{"formula": "HfSe2", "case": "free-standing 2D crystal", "xc": "DFT-PBEsol", "ionisation energy [eV]": 5.61}
{"formula": "Br8CoZn3", "case": "free-standing 2D crystal", "xc": "revTPSS", "ionisation energy [eV]": 6.62}
{"formula": "Ga4S2SeTe", "case": "free-standing 2D crystal, +1% biaxial strain in its plane", "xc": "DFT-r2SCAN", "remark": "doubtful", "ionisation energy [eV]": 5.96}
{"formula": "GaIn3Se4", "case": "free-standing 2D crystal", "xc": "HSE06@PBE", "ionisation energy [eV]": 6.37}
{"formula": "Pb2SSe", "case": "free-standing 2D crystal", "xc": "DFT-HSE06", "remark": "doubtful", "ionisation energy [eV]": 4.75}
{"formula": "InS", "case": "free-standing 2D crystal, +0.75% uniaxial strain in its plane, at right angles to a shortest lattice vector", "xc": "TPSS", "ionisation energy [eV]": 6.44}
{"formula": "AsP", "case": "free-standing 2D crystal, -1.5% biaxial strain in its plane", "xc": "DFT-PBEsol", "ionisation energy [eV]": 4.34}
{"formula": "S4SnZr", "case": "free-standing 2D crystal", "xc": "DFT-PBE", "ionisation energy [eV]": 6.47}